| Formula | Space group | System | Theory | Remark | Result |
|---|---|---|---|---|---|
| interstitial Cr solute atom in hydrogenated amorphous silicon carbonitride SiCN:H (39% H) | - | charge +3 e, most stable site in each amorphous cell, cell-averaged | r2SCAN | the glass is a bond-switching model | Bader charge of Cr 1.54 e; net spin moment 3 μB |
| cubic AlIr | Pm-3m, No. 221 | vacancy-assisted chromium migration, Al-site substitutional–vacancy pair, vacancy also on the Al site | r2SCAN | - | Bader charge of Cr (at the transition state) 0.96 e; magnetic moment of Cr (at the transition state) 3.15 μB; relaxation volume (at the transition state) 2.6 Å³; shortest Cr-Ir distance (at the transition state) 2.38 Å |
| TiSi2 | Cmcm | Cr migration by the vacancy mechanism, on Ti's site, paired with a vacancy of Ti, axes a < c < b | r2SCAN | - | Bader charge of Cr (in the lowest state) 0.62 e; magnetic moment of Cr (in the lowest state) 1.88 μB; relaxation volume (in the lowest state) -8.6 Å³; shortest Cr-Si distance (in the lowest state) 2.48 Å |
| orthorhombic RhSi | Pnma, No. 62 | vacancy-assisted chromium migration, Rh sublattice, paired with V_Rh, lattice parameters b < a < c | r2SCAN | - | Bader charge of Cr (at the transition state) 0.73 e; magnetic moment of Cr (at the transition state) 2.45 μB; relaxation volume (at the transition state) 1.8 Å³; shortest Cr-Si distance (at the transition state) 2.42 Å; shortest Cr-Rh distance (at the transition state) 2.84 Å |
| orthorhombic MoN | Pnma, No. 62 | chromium interstitial migration, axes b < c < a | r2SCAN | - | Bader charge of Cr (in the lowest state) 0.84 e; magnetic moment of Cr (in the lowest state) 0 μB; relaxation volume (in the lowest state) 13.6 Å³; shortest Cr-N distance (in the lowest state) 1.81 Å; shortest Cr-Mo distance (in the lowest state) 2.35 Å |
| cubic Al2Pt | Fm-3m, No. 225 | vacancy-assisted chromium migration, Al-site substitutional–vacancy pair, vacancy also on the Al site | r2SCAN | - | Bader charge of Cr (at the transition state) 0.85 e; magnetic moment of Cr (at the transition state) 3.45 μB; relaxation volume (at the transition state) -2.1 Å³; shortest Cr-Pt distance (at the transition state) 2.58 Å; shortest Cr-Al distance (at the transition state) 2.86 Å |